| compound | method | remark | result |
|---|---|---|---|
| tantalum carbide (100) on top of titanium trialuminide (001) | r2SCAN+rVV10 | - | work of separation 2.74 J/m²; shortest distance across 2.18 Å; contact potential -0.686 eV |
| lithium hexafluorozirconate (20-21) on top of GeAsSe (001) | r2SCAN+rVV10 | - | work of separation 0.129 J/m²; shortest distance across 2.86 Å; interface dipole -0.0685 eV |
| Nb<sub>3</sub>B<sub>4</sub> (001) on top of ytterbium disilicide (11-21) | r2SCAN+rVV10 | - | work of separation 3.19 J/m²; shortest distance across 2.22 Å |
| Fm-3m CaS(100) on P4/nmm LaCuOSe(102) | r2SCAN+rVV10 | - | work of separation 0.994 J/m²; shortest distance across 2.28 Å; interface dipole -0.333 eV |
| fcc cobalt (110) on top of rhombohedral copper aluminum oxide (01-12) | r2SCAN+rVV10 | this method failed a lab check: work of separation | work of separation 1.58 J/m² |
| copper (111) on top of yttrium dihydride (111) | r2SCAN+rVV10 | - | work of separation 2.11 J/m²; shortest distance across 1.82 Å; contact potential 2.14 eV |
| Fm-3m LaSb(100) on Fm-3m CdF2(111) | r2SCAN+rVV10 | this method failed a lab check: work of separation | work of separation 0.971 J/m² |
| barium peroxide (001) on top of strontium peroxide (001) | r2SCAN+rVV10 | - | work of separation 0.434 J/m²; shortest distance across 2.48 Å; interface dipole -0.0167 eV |